Calculated properties

Compound	Case	Method	DOS near EF (about ±0.2 eV) [states/eV per atom]	Degree of spin polarisation around EF [%]	max. atomic spin moment ms [μB]
MnGaAlSe4	freestanding sheet	GGA-PBEsol	0.254	24.41	3.932